Calculated properties

Within r2SCAN+rVV10, CsAgAu$_{2}$S$_{2}$ (cesium silver gold sulfide) in C2/m is found to have a formation energy of -0.52 eV per atom.
Within r2SCAN, Zn2VO3(IO4) in Pc is found to have a formation energy of -1.53 eV per atom.
NaTlPtS$_{2}$ (sodium thallium platinum sulfide) in Cmc2$_{1}$ was studied in PBE, where its formation energy equals -0.61 eV per atom.
intermetallic CuAuSn$_{2}$ in P$\bar{3}$m1 was studied in r2SCAN, where its formation energy equals -0.08 eV per atom.
Within r2SCAN, Ni3AgN in Pm-3m is found to have a formation energy of 0.01 eV per atom.
LiRaCl$_{3}$ (lithium radium chloride) in P4/mbm was studied in r2SCAN+rVV10, where its formation energy equals -2.63 eV per atom.
YReB$_{4}$ (yttrium rhenium boride) in Pbam was studied in r2SCAN, where its formation energy equals -0.64 eV per atom.
RbIrPbH$_{6}$ (rubidium iridium lead hydride) in F$\bar{4}$3m was studied in r2SCAN, where its formation energy equals -0.17 eV per atom.
Within r2SCAN+rVV10, NaAgSb$_{2}$O$_{6}$ in R3 is found to have a formation energy of -1.50 eV per atom.
C54-titanium disilicide was studied in PBEsol, where its formation energy equals -0.67 eV per atom. In the lab, it shows a formation enthalpy of -42.9 kcal/mol (298 K).
Within PBEsol, Pd4Ag2P in P4/mmm is found to have a formation energy of -0.33 eV per atom.
Within r2SCAN, KLiGa$_{2}$As$_{2}$ (potassium lithium gallium arsenide) in P$\bar{6}$m2 is found to have a formation energy of -0.55 eV per atom.